{"compound": "β-Si3N4(0001) with 6.0 F and 6.0 NH per nm²", "system": "ligand transfer F* + BCl3 → Cl* + BFCl2, which hands Cl to a top Si atom (originally bonded to 3 N and 1 F), 1.50 nm² cell", "method": "transition-state theory on r2SCAN+rVV10", "remark": "this method missed its lab check on barriers", "log10 of the rate of crossing the barrier in s⁻¹ (from the gas at 1 Torr, per free site, 150 °C)": -14.0, "log10 of the rate of crossing the barrier in s⁻¹ (from the gas at 1 Torr, per free site, 250 °C)": -11.1, "log10 of the rate of crossing the barrier in s⁻¹ (from the gas at 1 Torr, per free site, 350 °C)": -9.2, "log10 of the rate constant of crossing the barrier in s⁻¹ (from the adsorbed state, 150 °C)": -7.2, "log10 of the rate constant of crossing the barrier in s⁻¹ (from the adsorbed state, 250 °C)": -3.7, "log10 of the rate constant of crossing the barrier in s⁻¹ (from the adsorbed state, 350 °C)": -1.3}
{"compound": "O-site vacancy in amorphous quaternary In–Ga–Zn–O, In:Ga:Zn = 3:1:1", "method": "HSE06 + transition-state theory with r2SCAN prefactors", "remark": "a learned potential made the glass; not checked against measurements", "standard deviation over samples of the activation energy of the defect's diffusivity (charge +2, 100 to 400 °C) [eV]": 0.36}
{"compound": "cubic Al", "space_group": "Fm3̄m", "system": "Mo_Al-H_i pair, 4.35 Å pair in a 108-site cell, 1 host atom common to both first shells, H–Al coordination number 4", "method": "r2SCAN", "shortest H-Al distance [Å]": 1.84}
{"compound": "face-centered cubic Ir(111) with randomly deposited, annealed N at an areal density of 7.8 atoms/nm²", "system": "ensemble average over 2 supercells, each 102 Å² in surface area", "method": "r2SCAN", "remark": "not checked against measurements", "fraction of reflected electrons that keep their in-plane wavevector": 0.30, "fraction of electrons reflected into another band": 0.54}
{"compound": "the gas-phase dissociation RuOBr⁺ → RuBr + O⁺", "method": "ωB97M-V//ωB97X-D3(BJ)", "remark": "not checked against measurements; a ground state's spin is unsure", "dissociation energy at 0 K [eV]": 9.11}
{"compound": "dried a-SiO₂ with strained, exposed Si sites and 1.4 free OH/nm²", "system": "reaction SiMe3(NMe2) → SiMe3* + NMe2* (opening one of the surface's Si-O bonds; SiMe3(NMe2) = (dimethylamino)trimethylsilane), 1.45 nm² surface unit cell, gas-phase pressure of 10 Pa", "method": "transition-state theory on ωB97M-V//r2SCAN+rVV10", "remark": "r2SCAN+rVV10 missed its lab check on sticking probabilities; a lower path may exist; an unconfirmed saddle; one patch of a glass that a learned potential made; the slab has a lower form; with estimated vibrations", "Arrhenius activation energy of the reaction from the adsorbed state (250 °C) [eV]": 0.91, "log10 of the rate constant of the reaction from the adsorbed state in s⁻¹ (250 °C)": 6.0, "log10 of the reverse rate constant in s⁻¹ (250 °C)": -12.3, "log10 of the reaction probability per collision (250 °C)": 0.0}
{"compound": "a-In–Ga–Zn–O with cation ratio In:Ga:Zn = 4:2:3", "system": "O atom (bonded to 3 In and 1 Zn; 3.10 Å from the defect) at interstitial H (charge -1; as H on metal; nearest metals In at 1.9 Å, In at 1.9 Å, Zn at 3.5 Å, Zn at 3.5 Å and In at 3.6 Å)", "method": "r2SCAN", "remark": "such values missed their lab check; a learned potential made the glass; usually not the lowest form at this charge; includes a lasting rearrangement of the glass", "quadrupole coupling C_Q of ¹⁷O [MHz]": -1.70, "field-gradient asymmetry η": 0.84}
{"compound": "gaseous SbMe2(iPr)", "method": "PBE0-D3(BJ)", "shortest Sb-C distance (centre to ligand) [Å]": 2.158, "longest Sb-C distance (centre to ligand) [Å]": 2.180, "intrinsic atomic orbital charge on the central Sb [e]": 0.70, "Bader charge on the central Sb [e]": 1.05}